DFT results

crystal & symmetry & case & theory & remark & static dielectric constant \\
\hline
In2CaS3O & Cm, No. 8 & - & DFT (PBEsol) & - & 15.5 \\
CsCd2BO3Cl2 & R32 & - & DFT (PBEsol) & - & 5.7 \\
Sr2LiNa3O4 & Cm, No. 8 & +1% (100) biaxial strain & DFT (PBEsol) & - & 13.5 \\
Sn3Zn2O8 & C2/m, No. 12 & - & r2SCAN+D3(BJ) & - & 11.4 \\
In2GaAuO6 & P-1 & - & DFT (PBEsol) & - & 16.2 \\
Ba4PoTe3 & Pm-3m, No. 221 & +0.8% (001) biaxial strain & DFT (PBEsol) & - & 13.4 \\
SnAgNaMgS4 & I-4, No. 82 & uniaxial strain ε = +0.8% along [001] & DFT (PBEsol) & - & 8.0 \\
strontium hexafluorosilicate & R-3, No. 148 & - & DFT (PBEsol) & doubtful: it relaxed to a cell whose proportions differ from the given one's by over 8% & 4.7 \\